Sr2MnGaTe5 in Cmc21
functional: hybrid DFT (HSE06)
computed band gap: 0.00 eV

TlRbF4 in Pbcm, No. 57
functional: hybrid DFT (HSE06)
computed band gap: 4.54 eV

2H-GeSi
functional: hybrid DFT (HSE06)
computed band gap: 0.97 eV
experiment: Si0.5Ge0.5 (alloy, amorphous): optical gap = 1.45 eV (film, hydrogenated a-Si,Ge:H, about 50 at.% Ge, glow discharge, Tauc plot)

CaCO3 (calcium carbonate) in P321, No. 150
functional: hybrid DFT (HSE06)
computed band gap: 7.04 eV

AgBiTeO6 in P-31c
functional: DFT (r2SCAN)
computed band gap: 0.00 eV

OsCaNa2Cl8 in P2/m, No. 10
functional: r2SCAN+rVV10
computed band gap: 0.72 eV

Cu2Te2Se5 in C2/m, No. 12
functional: hybrid DFT (HSE06)
computed band gap: 0.00 eV

Cu2AgF8 in P2_1/c, No. 14
functional: hybrid DFT (HSE06)
computed band gap: 2.57 eV

Tl2Pm2US6 in C2/m
functional: hybrid DFT (HSE06)
remark: 4f levels left out
computed band gap: 2.48 eV

Ti8CaS16 in P-3m1, No. 164
functional: hybrid DFT (HSE06)
computed band gap: 0.00 eV

Bi2W2O9 in Pbcn
functional: hybrid DFT (HSE06)
computed band gap: 3.59 eV
experiment: Bi2W2O9 (aurivillius-like): band gap = 3.0 eV

PtPd2Sr2 in C2/c, No. 15
functional: DFT (r2SCAN)
computed band gap: 0.00 eV